Simulation summary

At the HSE06 on r²SCAN geometries level, an O atom (bonded to 3 In and 1 Zn; 3.90 Å from the defect) at interstitial H (charge -1; as a hydroxyl; nearest metals In at 2.3 Å, Zn at 2.4 Å, In at 2.6 Å, In at 2.7 Å and In at 3.4 Å) in amorphous multicomponent oxide with In, Ga and Zn cations in a mole ratio of 4:1:1 (remark: such values missed their lab check; a learned potential made the glass; it may ionize in a larger cell; metals trap two of the electrons, and in HSE06 such forms are almost never as stable as charge +1; includes a lasting rearrangement of the glass) shows a ¹⁷O C_Q of 2.30 MHz.
According to HISS, Sn_In + H near the interface of amorphous HfO₂ on amorphous In₃GaZn₂O₈ (1.5 Å into the amorphous In3GaZn2O8 from interface 1) (remark: one site in one model; shallow levels aren't counted) has a q(E_F = E_VBM), a-In₃GaZn₂O₈ of 2 e and an equilibrium charge state at E_F = E_C in a-In₃GaZn₂O₈ of 0.00 e.
According to ωB97M-V with measured sublimation enthalpies and rev-vdW-DF2's formation energy of the solid, the reaction 3 RhCp(CO)2(g) + 4 SiH4(g) → Rh3Si4(s) + 3 CpH(g) + 6 CO(g) + 13/2 H2(g) (remark: this method missed its lab check) has a heat of reaction at 298 K (ΔH) of -4.69 eV.
According to r²SCAN-D4//ωB97X-D3(BJ), the gas-phase ion-pair formation e⁻ + SnH2Me → SnH2⁺ (as loosely held pieces) + CH3⁻ + e⁻ (remark: not checked against measurements) has an E_th (thermochemical, 0 K) of 9.64 eV.
At the harmonic transition-state theory on r²SCAN+rVV10//rev-vdW-DF2 level, the reaction CHCHCHC* → CHCHC* + CH* on Al-terminated θ-CuAl2(001) (remark: the same calculation in rev-vdW-DF2 missed its lab check on barriers) shows a log10 of the forward rate constant in s⁻¹ at 200 °C of -0.3, a log10 of the forward rate constant in s⁻¹ at 300 °C of 2.1, a log10 of the forward rate constant in s⁻¹ at 400 °C of 3.8 and a base-10 logarithm of the per-site reverse rate constant in s⁻¹ at 300 °C and unit coverages of -0.2.
At the r²SCAN on r²SCAN+rVV10 geometries level, a surface N atom (bonded to H and Si, and to Hf of the adsorbate; accepting an H bond from N; 0.1 Å above the adsorbate-free surface's top heavy atom) beside the adsorbed product of the step N-Hf(NH2)2(NEtMe)* + NH3 → N-Hf(NH2)3* + HNEtMe (earlier: Hf(NEtMe)4 binds at N-H and loses NEtMe as HNEtMe, then NH3 replaces the grafted group's NEtMe with NH2, releasing HNEtMe (twice)) on β-Si₃N₄(0001) termination carrying 6.0 NH₂ + 6.0 NH per nm² (coverage 0.67 per nm²) (remark: the product may have lower forms) shows an initial-state Bader charge of N (no core hole) of -1.81 e and a Bader atomic charge q(N) in the core-hole final state, hole charge counted of -1.48 e.
According to transition-state theory on optB88-vdW//r²SCAN+rVV10, tricarbonyl(cycloheptatriene)molybdenum adsorbed on a full inhibitor layer of acetic acid (bound by AcOH + OH* → C2H3O2* + H2O; 3.4 per nm²) on amorphous SiO2 with 4.1 OH per nm² (1.45 nm² cell) (remark: not checked against measurements; one patch of a glass that a learned potential made; the slab has a lower form; with estimated vibrations) has a molecular desorption activation energy from the local Arrhenius slope at 250 °C of 0.84 eV, a log10 of the rate constant for non-dissociative desorption in s⁻¹ at 150 °C of 7.9, a log10 of the rate constant for non-dissociative desorption in s⁻¹ at 250 °C of 9.8 and a log10 of the rate constant for non-dissociative desorption in s⁻¹ at 350 °C of 11.1.
At the a collision-limit estimate on ωB97M(2)//PBE0-D3(BJ) level, the gas-phase reaction Sb(tBu)Cl2 → SbCl2 + tBu (remark: not checked against measurements) shows a common logarithm of an upper bound on the high-pressure-limit rate constant in s⁻¹ at 200 °C of -5.4, a common logarithm of an upper bound on the high-pressure-limit rate constant in s⁻¹ at 300 °C of -1.0 and a common logarithm of an upper bound on the high-pressure-limit rate constant in s⁻¹ at 400 °C of 2.1.
According to ωB97M-V//ωB97X-D3(BJ), gaseous MoO(OH)2⁺ (cation of: dihydroxooxomolybdenum) has a GS spin multiplicity of 2.
At the scalar-relativistic CCSD(T) level, a free pair of neutral yttrium and iridium atoms (lowest electronic state found, relative to the separate atoms) (remark: not checked against measurements; lacks spin-orbit coupling, which matters here) shows an interatomic potential at 1.1 Å of 139.3 eV, an interatomic potential at 1.2 Å of 84.18 eV, an interatomic potential at 1.3 Å of 49.85 eV, an interatomic potential at 1.4 Å of 28.25 eV, an interatomic potential at 1.5 Å of 14.66 eV and an interatomic potential at 1.6 Å of 6.191 eV.
According to ωB97X-D3(BJ), the gas-phase reaction HfCl4 + SiH3NHSiH3 → Hf(N(SiH3)2)Cl3 + HCl (second reactant: a molecular model of an imide bridge; surface modeled: silicon nitride) (remark: another of the model's groups binds in the highest saddle, which may lie too low) has an activation entropy at 298 K and 1 bar relative to the separated reactants on the singlet surface of -176.8 J/(mol K) and a ΔZPVE from the separated reactants to the singlet TS of -5.7 kJ/mol.
At the transition-state theory on rev-vdW-DF2//r²SCAN+rVV10 level, the reaction RuO4 → RuO3* + O* at a full inhibitor layer of thiophene (bound by thiophene → C4H3S* + ½ H2; 3.9 per nm²), less one molecule per cell, on clean (100)-oriented TiN surface (1.78 nm² cell, gas at 10 Pa) (remark: not checked against measurements; an unconfirmed saddle; its electronic state is in doubt; other bonds change too; with estimated vibrations) shows a log10 γ (γ = reaction probability per collision) at 250 °C of 0.0.
According to DD-PBE0 on r²SCAN geometries, a single Sb impurity in OSG (SiCOH) with a CH3/Si ratio of 1 (charge +1, Fermi level at mid-gap, mean over cells' lowest sites) (remark: not checked against measurements; the glass is a bond-switching model) has an insertion energy relative to an isolated Sb atom of 0.36 eV.
At the r2SCAN meta-GGA level, Nb-site Hf in B-niobium(V) oxide in C2/c, No. 15 shows a net atomic charge of Hf from Bader analysis, defect charge state -1 of 2.74 e.
At the DFT (PBEsol) level, Nb3Ga2 in P4/mbm (r2SCAN structure) shows a specific Sharvin conductance, (001) plane of 0.570 ×10¹⁵ S/m², a specific Sharvin conductance, (100) plane of 0.363 ×10¹⁵ S/m², a specific Sharvin conductance, (110) plane of 0.343 ×10¹⁵ S/m², a specific Sharvin conductance, (101) plane of 0.527 ×10¹⁵ S/m² and a specific Sharvin conductance, (111) plane of 0.496 ×10¹⁵ S/m².
According to LAK on r²SCAN geometries, Si (Fd-3m) with Al on 3.12% of the Si sites (1.5×10²¹ cm⁻³) (periodic array of neutral dopants, at the undoped r2SCAN lattice, no spin-orbit coupling) (remark: the same calculation in HSE06 missed its lab check) has a Drude effective mass for an equal density of holes in the rigid bands of the undoped host of 0.409 m₀ and an unscreened plasmon energy of the undoped host at matched hole density in the rigid-band approximation (RBA) of 2.29 eV.
At the r²SCAN+rVV10 level, an adatom of K on free-standing monolayer 2H-MoS2 (remark: a shallow level, mostly set by the cell's size; depends on the cell's size; such values missed their lab check) shows a (0/+) thermodynamic transition level above the valence band edge of 1.40 eV, a (0/+) thermodynamic transition level below the conduction band edge of 0.36 eV and a defect level ε(+1/0) with respect to the vacuum level of -4.76 eV.
At the HSE06 hybrid DFT level, a single O₂ molecule in an interstitial position in amorphous 1:2 In-Ga oxide (at a site beside a void where it rests at charge 0 as a triplet O2 molecule, with O bonded to no metal, and O bonded to no metal) (remark: a learned potential made the glass; not checked against measurements, and a related check on crystals missed; one site in one model; includes a lasting rearrangement of the glass) shows a (2-/0) thermodynamic transition level below the conduction band edge of 0.60 eV, a (-/0) thermodynamic transition level below the conduction band edge of 0.60 eV and a (2-/-) thermodynamic transition level below the conduction band edge of 0.61 eV.
At the r²SCAN + T-matrix and Boltzmann transport level, Al-site Sb in α-aluminum oxide (neutral, 1e20 defects/cm³, averaged over directions) (remark: this method missed its lab check; may not be converged in the phonon mesh) shows a lattice thermal conductivity (T = 300 K, boundary mean free path Λ_b = 20 nm) of 10.5 W/mK, a lattice thermal conductivity (T = 300 K, boundary mean free path Λ_b = 100 nm) of 15.7 W/mK and a lattice thermal conductivity (T = 300 K, boundary mean free path Λ_b = 1000 nm) of 22.0 W/mK.
At the binary-encounter-Bethe (BEB) theory on Hartree-Fock orbitals with an ωB97M-V threshold level, gaseous CrO2(OH)2 (name: dihydroxodioxochromium) (remark: not checked against measurements; its ionization threshold is unsure; Hartree-Fock's electronic state may differ from DFT's) shows a 12 eV total electron ionisation (EI) cross-section of 0.0110 Å², a 15 eV total electron ionisation (EI) cross-section of 0.227 Å², a 20 eV total electron ionisation (EI) cross-section of 1.48 Å², a 30 eV total electron ionisation (EI) cross-section of 4.14 Å², a 50 eV total electron ionisation (EI) cross-section of 6.90 Å² and a 70 eV total electron ionisation (EI) cross-section of 7.99 Å².
According to ωB97M-V//ωB97X-D3(BJ), the dissociation of As(O)H₂⁻ into AsH₂⁻ and O in the gas phase (remark: not checked against measurements) has a 0 K dissociation energy of 4.29 eV.
According to rev-vdW-DF2, NH2 adsorbed on Ru(0001) precovered with 11.8 O per nm² (1.02 nm² cell) (remark: this method missed its lab check on clean surfaces) has a formation energy referenced to gas-phase NH₃ and H₂ of -0.20 eV and a weakening of adsorption relative to the clean surface (positive if weaker) of 0.55 eV.
At the r²SCAN+rVV10 level, tetragonal (P42/nmc) ZrO2 with Ce on 6.25% of the cation sites (clamped to the polar phase's (111) plane at -1% biaxial strain, in its own lowest orientation, one quasi-random Zr30Ce2O64 cell) shows a Z*(Ce), mean of 5.41 e, a Z*(Zr), mean of 5.48 e and a Z*(O), mean of -2.74 e.
According to LAK on r²SCAN geometries, an In atom (neighbours O at 2.06, 2.10, 2.13, 2.14 and 2.36 Å; nearest metal In at 3.35 Å; 5.59 Å from the defect) at an O vacancy holding one H (charge 0; as H on metal; the missing O was bonded to 1 In, 1 Ga and 1 Zn; nearest metals Ga at 1.9 Å, In at 2.0 Å, Zn at 2.3 Å, In at 2.8 Å and Ga at 3.0 Å) in amorphous In-Ga-Zn oxide (In:Ga:Zn = 3:2:1) (remark: a learned potential made the glass; it may ionize in a larger cell; this form is never the stable one in HSE06) has a site-projected s spin magnetisation (PAW sphere) of 0.003 electrons, a p-orbital spin population in the atom's PAW sphere of 0.001 electrons and an on-site d spin population (PAW sphere) of 0.000 electrons.
At the r²SCAN+rVV10 level, layer-ordered Ce-doped m-HfO₂ (P21/c, 12.5% of cations, consecutive cation planes filled in turn normal to the polar phase's a direction) (stress-free, Hf28Ce4O64 cell) shows a smallest of the three pseudocubic lattice parameters of 5.148 Å, a middle pseudocubic lattice parameter of 5.226 Å and a longest pseudocubic axis of 5.293 Å.
According to r²SCAN + Boltzmann transport with a constant mean free path, LaNiPO in P4/nmm, No. 129 (r2SCAN structure) (remark: not checked against measurements) has an orbital contribution to the transverse MR ratio (3-axis avg., B·λ = 100 T·nm) of 0.33 %, an orbital contribution to the transverse MR ratio (3-axis avg., B·λ = 1000 T·nm) of 26 %, a longitudinal orbital MR (three-axis average, field × mean free path = 100 T nm) of 0.15 % and a longitudinal orbital MR (three-axis average, field × mean free path = 1000 T nm) of 8.2 %.
At the LAK ΔSCF on r²SCAN geometries level, an In atom (neighbours O at 2.05, 2.07, 2.17, 2.27 and 2.42 Å; nearest metal Zn at 3.10 Å; 3.54 Å from the defect) at an O vacancy (charge +2; the missing O was bonded to 1 In, 1 Ga and 2 Zn; nearest metals Zn at 1.8 Å, In at 2.3 Å, Zn at 2.5 Å, Zn at 3.0 Å and Ga at 3.1 Å) in amorphous In-Ga-Zn oxide (In:Ga:Zn = 1:1:2) (remark: not checked against measurements; a learned potential made the glass; includes a lasting rearrangement of the glass; without the cell's charged background, about 0.2 eV higher per unit of positive charge) shows an In 3d core-level shift (CLS) from the mean In binding energy in the pristine film of 0.23 eV.
At the r²SCAN+rVV10 level, wurtzite GaN with Y on 16.7% of the cation sites ((0001) film at +3% biaxial strain, one quasi-random Ga40Y8N48 cell) shows a mean basal-plane Born effective charge of Ga (⊥ c) of 2.72 e, a mean BEC of Ga along c of 2.78 e, a mean basal-plane Born effective charge of Y (⊥ c) of 3.14 e, a mean BEC of Y along c of 3.61 e, a mean basal-plane Born effective charge of N (⊥ c) of -2.79 e and a mean BEC of N along c of -2.92 e.
According to RPBE//r²SCAN+rVV10, the reaction O-Sn(iPr)(NMe2)2* + H2O → O-Sn(iPr)(NMe2)(OH)* + HNMe2 (co-reactant's ligand exchange; following O-H* + Sn(iPr)(NMe2)3 → O-Sn(iPr)(NMe2)2* + HNMe2; the grafted Sn is bonded to two O of the surface) on amorphous InGaZnO₄ with 6.9 OH/nm² (1.16 nm² cell) (remark: r2SCAN+rVV10 missed its lab check on barriers; one patch of a glass that a learned potential made) has an energy barrier measured from the adsorbed state of 0.71 eV, an energy of the transition state above the separated reactants of 0.30 eV and a barrier for the back reaction of the adsorbed products of 0.60 eV.
At the r²SCAN-D4//ωB97X-D3(BJ) level, the gas-phase dissociative ionization e⁻ + GeCl2(NMe2) → GeCl(NMe2) + Cl⁺ + 2 e⁻ (remark: not checked against measurements) shows an E_th (thermochemical, 0 K) of 15.23 eV.
According to r²SCAN+rVV10, the reaction PH2(tBu) → PH(tBu)* + H* (PH2(tBu) = (tert-butyl)phosphine) on amorphous HfO₂ with 6.7 OH/nm² (1.19 nm² cell) (remark: not checked against measurements; one patch of a glass that a learned potential made) has an energy change of reaction from isolated reactants to adsorbed products of 0.69 eV.
According to r²SCAN ΔSCF on r²SCAN+rVV10 geometries, an S atom (in FS; bonded to F, and to Si of the surface) of reacted SF4 (split into FS (on Si) and 3 × F (on Si)) on Si(100)-p(2×2) (clean, buckled dimers) (coverage 0.85 per nm²) (remark: its lab check passed, but had no case like this; other products may be lower; less sure, as electrons probably drifted into a level that the hole pulls down) has a S 2p3/2 core-level binding energy (CLBE, from the surface's pre-adsorption vacuum level, aligned to one measured peak) of 168.11 eV.